compound	system	functional	remark	result
gaseous WCl3	-	PBE0-D3(BJ)	-	molecular dipole moment 0.00 D; ε_HOMO -6.62 eV; computed HOMO–LUMO separation 3.74 eV; E_ZPE 9.0 kJ mol⁻¹; molar entropy in the standard state at 298 K 349 J/(mol K)
gaseous PtH(CH3)2Cl(CO)	-	ωB97X-D3(BJ)	a species has a lower, rearranged form	μ 4.58 D
isolated system of one neutral nitrogen atom and one neutral barium atom	lowest electronic state found, positive if the Ba end is positive	scalar-relativistic r²SCAN	-	electric dipole moment at an internuclear distance of 0.2 Å 3.04 D; electric dipole moment at an internuclear distance of 0.25 Å 2.52 D; electric dipole moment at an internuclear distance of 0.3 Å 4.83 D; electric dipole moment at an internuclear distance of 0.35 Å 3.62 D; electric dipole moment at an internuclear distance of 0.4 Å -0.21 D; electric dipole moment at an internuclear distance of 0.45 Å 0.72 D
gaseous WO(SiH3)Cl3	-	ωB97X-D3(BJ)	-	μ 0.80 D
isolated system of one neutral aluminum atom and one neutral gallium atom	lowest electronic state found, positive if the Ga end is positive	scalar-relativistic r²SCAN	-	electric dipole moment at an internuclear distance of 0.5 Å 1.62 D; electric dipole moment at an internuclear distance of 0.6 Å 0.70 D; electric dipole moment at an internuclear distance of 0.7 Å -0.67 D; electric dipole moment at an internuclear distance of 0.8 Å -0.31 D; electric dipole moment at an internuclear distance of 0.9 Å -0.35 D; electric dipole moment at an internuclear distance of 1 Å -0.43 D
gaseous Ti(OH)4	-	PBE0-D3(BJ)	-	μ 0.01 D; ε_HOMO -9.03 eV; computed ε_LUMO − ε_HOMO 7.89 eV; vibrational zero-point energy 135.6 kJ mol⁻¹; molar entropy under standard conditions of pressure, 298 K 366 J/(mol K); harmonic IR peak position of the most intense band 3943 cm⁻¹
gaseous GaCl	name: gallium monochloride	ωB97M-V without VV10//ωB97X-D3(BJ)	-	dipole moment μ 2.56 D
gaseous ReI3	name: rhenium triiodide	ωB97M-V without VV10//ωB97X-D3(BJ)	-	dipole moment μ 0.47 D
isolated system of one neutral chromium atom and one neutral bismuth atom	lowest electronic state found, positive if the Bi end is positive	scalar-relativistic r²SCAN	-	electric dipole moment at an internuclear distance of 1.3 Å -1.12 D; electric dipole moment at an internuclear distance of 1.4 Å -0.86 D; electric dipole moment at an internuclear distance of 1.5 Å -0.54 D; electric dipole moment at an internuclear distance of 1.6 Å -0.97 D; electric dipole moment at an internuclear distance of 1.8 Å -2.12 D; electric dipole moment at an internuclear distance of 2 Å -2.81 D
an isolated pair of neutral Ne and Kr atoms	lowest electronic state found, positive if the Kr end is positive	scalar-relativistic r²SCAN	-	electric dipole moment at an internuclear distance of 2.8 Å -0.10 D; electric dipole moment at an internuclear distance of 3 Å -0.05 D
gaseous AsH2(NEtMe)	name: (ethylmethylamino)arsine	ωB97M-V without VV10//ωB97X-D3(BJ)	-	dipole moment μ 0.88 D
gaseous SBr	-	PBE0-D3(BJ)	-	μ 0.44 D; ε_HOMO -6.92 eV; computed ε_LUMO − ε_HOMO 2.47 eV; vibrational zero-point energy 2.8 kJ mol⁻¹; molar entropy under standard conditions of pressure, 298 K 245 J/(mol K); harmonic IR peak position of the most intense band 474 cm⁻¹